At the B3LYP-D4/C-PCM with no outer waters level, the [SnF(H2O)3]⁺ cation in water (distorted seesaw, singlet) shows a highest harmonic wavenumber of 3815 cm-1. At the B3LYP-D4/C-PCM with no outer waters level, aqueous [Y(HO2)2(OH)(H2O)3] (distorted dodecahedral, singlet, ligand bound by 2 O and 2 OH, protonated at coordinated O ×2; ligand, in any protonation state: peroxide) shows a highest harmonic wavenumber of 3839 cm-1. At the B3LYP-D4/C-PCM with no outer waters level, [Cu(C4H5NO4)(H2O)3] in aqueous solution (octahedral, doublet, ligand bound by 1 amine N and 2 carboxyl O; ligand, in any protonation state: iminodiacetate) shows a highest harmonic wavenumber of 3850 cm-1. According to B3LYP-D4/C-PCM with no outer waters, [Ru(C6H5O7)(H2O)3] in aqueous solution (octahedral, doublet, ligand bound by 1 alcohol O and 2 carboxyl O, protonated at carboxyl O; ligand, in any protonation state: citrate) has a highest harmonic wavenumber of 3810 cm-1. At the B3LYP-D4/C-PCM with no outer waters level, the C10H8N2 molecule in water (singlet; ligand, in any protonation state: 2,2′-bipyridine) shows a highest harmonic wavenumber of 3219 cm-1. At the B3LYP-D4/C-PCM with no outer waters level, aqueous [IrCl3(H2O)3]⁺ (octahedral, doublet) shows a highest harmonic wavenumber of 3756 cm-1. At the B3LYP-D4/C-PCM with no outer waters level, aqueous [Ti(C7H4O3)(OH)2(H2O)2] (distorted octahedral, singlet, ligand bound by 1 carboxyl O and 1 phenolic O; ligand, in any protonation state: salicylate) shows a highest harmonic wavenumber of 3834 cm-1. At the B3LYP-D4/C-PCM with no outer waters level, the aqueous species La(NH3)(OH)(H2O)7²⁺ (tricapped trigonal prismatic, singlet) shows a highest harmonic wavenumber of 3839 cm-1.